Calculated properties

orthorhombic Mg14ZrMn [#38] by r²SCAN → average volume per atom 22.0 Å^3/atom
Na6AtBr5 [C2/m] by r²SCAN+rVV10 → average volume per atom 27.4 Å^3/atom
hexagonal Ca5Ga5Sn [#187] by r²SCAN → average volume per atom 24.1 Å^3/atom
tetragonal Mg30MnAlO32 [#123] by r²SCAN+U → average volume per atom 9.3 Å^3/atom
rhombohedral CsTeCl6 [#166] by r²SCAN+rVV10 → average volume per atom 31.9 Å^3/atom
tetragonal Hf3Mn2Al [#123] by r²SCAN → average volume per atom 16.7 Å^3/atom
Ti5Ni4P4 [I4/m] by r²SCAN → average volume per atom 12.7 Å^3/atom
rhombohedral CsIn(CO3)2 [#148] by r²SCAN → average volume per atom 15.2 Å^3/atom
orthorhombic MnAl2 [#63] by r²SCAN → average volume per atom 14.1 Å^3/atom
YSc2Ag [Immm] by r²SCAN → average volume per atom 24.6 Å^3/atom
monoclinic C16H14Cr2O4Se [#15] by r²SCAN+rVV10 → average volume per atom 10.6 Å^3/atom
monoclinic Y8CoZn2 [#12] by r²SCAN → average volume per atom 26.7 Å^3/atom